Computed values

Crystal	Symmetry	Theory	Mean bond length at the P site for 6-fold coordination [Å]	Mean bond length at the N site for 6-fold coordination [Å]
ordered Ta₀.₅Nb₁.₅PN	Cm	r2SCAN meta-GGA	2.473	2.337